First-principles data

PBE0-D3(BJ) predicts that the gas-phase reaction Mn(iPr-amd)2 → Mn(iPr-amd) + iPr-amd (iPr-amd: N,N'-diisopropylacetamidinato) has a shortest Mn-N distance to the leaving ligand in the reactant of 2.100 Å, a longest Mn-N distance to the leaving ligand in the reactant of 2.104 Å, a total Wiberg-Mayer bond order to the leaving ligand of 0.63, a Bader charge on the leaving ligand in the reactant of -0.70 e and an electronic dissociation energy to unrelaxed fragments of 419 kJ/mol.